Calculated properties

Q: What does WC give for Br1 Cl1 K6 O2 [Cmmm] (remark: doubtful: it includes the strain energy of another functional's geometry)?
A: The formation enthalpy is -1.55 eV atom⁻¹.

Task: estimate the MACE-MPA-0 (machine-learned potential) result for Br6 Nb1 Rb2 [C2/m].
Answer: formation enthalpy -1.49 eV atom⁻¹